DFT results

crystal; system; method; remark; initial-state contribution to the O 1s binding energy shift from the average over O atoms in the defect-free film [eV]; initial-state ΔBE(O 1s) vs. the same atom without the defect [eV]
a-InGaZnO₄; "O atom (bonded to 1 In and 2 Ga; 2.65 Å from the defect) at an O vacancy (charge 0; the missing O was bonded to 2 In, 1 Ga and 1 Zn; nearest metals In at 1.8 Å, Zn at 1.9 Å, Ga at 2.2 Å, In at 2.7 Å and Zn at 3.2 Å)"; r2SCAN; "not checked against measurements; a learned potential made the glass; with the core hole its sign may differ"; -0.57; -0.01